Calculated properties

1. amorphous Si₂N₂O substrate exposing 1.7 NH₂, 3.4 OH and 3.4 NH sites per square nanometer, reaction O-H* + GeCl4 → O-GeCl3* + HCl, 1.18 nm² supercell, gas pressure 10 Pa: transition-state theory on HSE06-D3(BJ)//r2SCAN+rVV10 (remark: r2SCAN+rVV10 missed its lab check on sticking probabilities; includes a surface proton's move; its edge-sharing tetrahedra may be unusually reactive; one patch of a glass that a learned potential made; the adsorbed by-product has given its proton to another atom; the slab has a lower form; with estimated vibrations) log10 of the site-normalised net rate (s⁻¹) at 150 °C, parallel reactions not considered -1.5, log10 of the site-normalised net rate (s⁻¹) at 250 °C, parallel reactions not considered -1.4, log10 of the site-normalised net rate (s⁻¹) at 350 °C, parallel reactions not considered -1.3, log10 of the site-normalised net rate (s⁻¹) at 450 °C, parallel reactions not considered -1.3
2. coincidence interface of Si-terminated CoSi2(111) with Al-terminated α-Al2O3(0001), domain-matched at 7:4 surface unit cells, 19.1° twist, Al₂O₃ carrying strains of 4.5% and 4.5%: GGA-PBEsol (remark: not checked against measurements; an idealized interface; the partner is strained, as a thick film wouldn't be) work of separation between the interfacial CoSi₂ layer and the rest of the CoSi₂ 3.37 J/m2
3. bare W(110) surface, tetrakis(dimethylamido)hafnium adsorbed on a full inhibitor layer of N,N-dimethylaniline (bound by PhNMe2 → C8H10N* + ½ H2; 2.0 per nm²), less one molecule per cell,, 1.48 nm² supercell, gas pressure 10 Pa: transition-state theory on rev-vdW-DF2//r2SCAN+rVV10 (remark: not checked against measurements; with estimated vibrations) log₁₀ of the equilibrium fractional surface coverage of the undissociated molecule at 250 °C, reactions excluded -11.2
4. gaseous HfCl4(C2H4), name: tetrachloro(ethylene)hafnium: PBE0-D3(BJ)//ωB97X-D3(BJ) (remark: not checked against measurements; DFT may falsely share the charge between the ion's pieces) adiabatic IP (cation fragments into a weakly bound complex) 9.59 eV
5. hydroxylated α-cristobalite SiO₂(101) with 4.9 single silanols per nm², reaction O-HfBr3* + H2S → O-HfBr2(SH)* + HBr (co-reactant's ligand exchange; following O-H* + HfBr4 → O-HfBr3* + HBr; the grafted Hf is bonded to one O and one OH of the surface), slab model with a 1.63 nm² lateral cell: rev-vdW-DF2//r2SCAN+rVV10 (remark: r2SCAN+rVV10 missed its lab check on barriers) activation barrier relative to the adsorbed state 0.88 eV, transition state energy with respect to the isolated reactants 0.44 eV, reverse barrier from the adsorbed products 0.13 eV, maximum uphill energy along the full pathway through desorption, from any state to any later one 1.08 eV
6. non-crystalline InGaZnO₄, In atom (bonded to 5 O; to 6 O without the defect; 2.36 Å from the defect) at an O vacancy holding one H (charge +1; as H on metal; the missing O was bonded to 3 In and 1 Zn; nearest metals In at 2.1 Å, In at 2.3 Å, In at 2.4 Å, Zn at 2.4 Å and Zn at 3.0 Å): r²SCAN (remark: such values missed their lab check, which had only other elements; a learned potential made the glass) ¹¹⁵In NQCC (C_Q) -136 MHz, asymmetry parameter of the nuclear quadrupole interaction 0.82
7. N_O defect in a-In-Ga-Zn-O with a cation ratio of In:Ga:Zn = 1:1:2, at an O site with original bond lengths of 1.96, 1.97 and 2.12 Å (Zn–O) and 2.17 Å (In–O): HSE06 (remark: a learned potential made the glass; not checked against measurements, and a related check on crystals missed; a single hole may be bound too weakly; one site in one model) trap depth Ec − Et (0/+1) 1.65 eV, trap depth Ec − Et (-1/0) 0.76 eV, trap level Et − Ev (0/+1) 0.74 eV, trap level Et − Ev (-1/0) 1.63 eV
8. attack of HCl(aq) that breaks the Si–N bond of Si(NH₂)₃-NH₂ (a cluster representing silicon nitride), 3 additional explicit water molecules, 1 M preassociated etchant, direct pathway without adduct formation: PBE0-D3(BJ)/SMD//B3LYP-D4 (remark: this method missed its lab check) complexation free energy at 25 °C (reactant complex minus separated reactants) -41.9 kJ/mol, Gibbs free energy of the transition state (Si–Cl formation, Si–N cleavage) relative to the separated reactants at 25 °C 14.5 kJ/mol, G(product complex) − G(separated reactants) at 25 °C -54.7 kJ/mol
9. amorphous Al2O3 with 7.2 OH per nm², surface O atom (bonded to H and Al, and to Mo of the adsorbate; 0.5 Å below the adsorbate-free surface's top heavy atom) beside reacted Mo(NMe2)4 (turned into C8H25MoN4 (with H from the slab, on O)), coverage 0.90 per nm²: r2SCAN on r2SCAN+rVV10 geometries (remark: one small patch, and a learned potential made the glass; the surface is metastable, as it has a lower form; other products may be lower) Q_Bader of O (ground state) -1.36 e, Bader charge on O in the core-hole state, including the charge of the hole -1.05 e
10. decomposition of adsorbed Al(N(CH₃)₂)3Cl to adsorbed Al(N(CH₃)₂)3 and an adsorbed Cl atom on the Al-terminated (001) surface of θ-CuAl₂: RPBE//rev-vdW-DF2 (remark: this method puts whole depositions too far uphill) energy change of the surface reaction, each species adsorbed on its own -0.09 eV
11. dissociation of an isolated AlCl₃(NH₃) molecule into AlCl₂(NH₃) and Cl⁻ upon capture of a free electron: B2GP-PLYP-D3(BJ)//ωB97X-D3(BJ) (remark: not checked against measurements) thermochemical onset at 0 K 1.81 eV
12. a single Cu adatom on one layer of pseudomorphic Ru on Rh(111): transition-state theory on r2SCAN+rVV10 with PBEsol's prefactor (remark: not checked against measurements; the program warned about an electronic state; the slab's magnetism may be an artefact; the added element's arrangement is assumed) adatom hop rate per path along the easy diffusion direction at 25 °C 2e+10 s⁻¹, adatom hop rate per path along the easy diffusion direction at 100 °C 5.1e+10 s⁻¹
13. bare Cu(111), reaction [C4H9S]* + Hf(NMe2)4 → NMe2* + [C4H9S]Hf(NMe2)3* (Hf(NMe2)4 = tetrakis(dimethylamido)hafnium) at a full inhibitor layer of diethyl sulfide (bound by Et2S → C4H9S* + ½ H2; 2.7 per nm²), 1.48 nm² cell: r2SCAN+rVV10 (remark: not checked against measurements) TS energy relative to separated reactants 1.14 eV, activation energy from the adsorbed state 1.89 eV, reaction energy to the adsorbed products, relative to the separated reactants 0.69 eV
14. bare Si(100) in the p(2×2) buckled-dimer reconstruction, Mo atom (in C5MoO5; bonded to 5 C, and to Si of the surface) of reacted Mo(CO)6 (split into C5MoO5 (on Si) and CO (on Si)), adsorption density 0.85 nm⁻²: PBEsol ΔSCF on r2SCAN+rVV10 geometries (remark: not checked against measurements; other products may be lower; less sure for a transition metal in a compound) core-level Mo 3d5/2 binding-energy shift (relative to Mo bonded to 6 C in gaseous hexacarbonylmolybdenum) -1.59 eV
15. Si₀.₅Ge₀.₅(100)-(2×1) with one H per dimer atom, etch step (*Ge)(*Si)SiF2 + HF(g) + H2O(g) → (*Si)SiF3 + *GeH + H2O(g) (HF breaking the Si-Ge back bond, with H2O as the proton's relay; once the site has reacted with 1 HF), initial bond lengths of one Si at the site: Si–F 1.60 and 1.60 Å, Si–Si 2.35 Å, Si–Ge 2.38 Å, 1.22 nm² surface cell: transition-state theory on r2SCAN+rVV10 (remark: this method missed its lab check on barriers; a lower path may exist; one random arrangement of the alloy) base-10 logarithm of the forward rate constant in s⁻¹ at 25 °C, with the adsorbed state as the initial state -5.5, base-10 logarithm of the forward rate constant in s⁻¹ at 250 °C, with the adsorbed state as the initial state 1.5, base-10 logarithm of the forward rate constant in s⁻¹ at 600 °C, with the adsorbed state as the initial state 5.3
16. bare Mo(110) surface, MoOCl4 adsorbed on a full inhibitor layer of butanethiol (bound by BuSH → C4H9S* + ½ H2; 5.9 per nm²), 1.54 nm² supercell, gas pressure 10 Pa: transition-state theory on r2SCAN+rVV10 (remark: not checked against measurements; each molecule is taken to wait as the bound ion; it binds more strongly between the inhibitors; the adsorbed precursor is ionized, so this holds only at about one per cell; with estimated vibrations) log₁₀ of the equilibrium fractional surface coverage of the undissociated molecule at 400 °C, reactions excluded 0.0